Simulation summary

crystal & symmetry & case & functional & substitutional energy [eV] \\
\hline
TiSiO4 & C2 & Bi substituting for Ti, 1 in 6 & DFT (PBEsol) & 7.6 \\
Ta₂Nb₄C₃ & No. 8 & Hf substitutional on Ta (Hf_Ta) (site 2 of 2), substituted fraction x = 1/6 & PET-OMat-S (machine-learned potential) & 0.0 \\
Li5CuO2S & P4/mmm & As substituting for S, 1 in 4 & DFT (PBE) & 3.1 \\
TaSiC₂ & No. 186 & As substitutional on C (As_C) (next to 3 Si and 1 Ta), substituted fraction x = 1/16 & DFT (PBE) & 1.0 \\